{"compound": "Mo5Pt", "space_group": "Cmmm, no. 65", "method": "PET-MAD-S 1.6 (machine-learned potential)", "V/N [A^3/atom]": 15.6}
{"compound": "La2Hf2O7", "space_group": "C2/m", "method": "PBEsol", "static εr": 11.0, "experiment": "La2Hf2O7 (phase not stated): static permittivity 22 (298 K, 25 nm epitaxial film on Si(001), high frequency, approximate, C-V accumulation capacitance)"}
{"compound": "Hg3I3P", "space_group": "Pm, no. 6", "method": "HSE06", "remark": "without LO-TO splitting", "highest-frequency Γ mode without LO–TO splitting [cm⁻¹]": 335}
{"compound": "AlBaO8Sb2", "space_group": "P-3m1, no. 164", "method": "PBEsol", "remark": "doubtful: the cell is unstable against strain in DFT", "elastic constant C11 [GPa]": 124.1, "elastic constant C12 [GPa]": 85.30, "elastic constant C13 [GPa]": 27.40, "elastic constant C33 [GPa]": 86.81, "elastic constant C44 [GPa]": -33.20}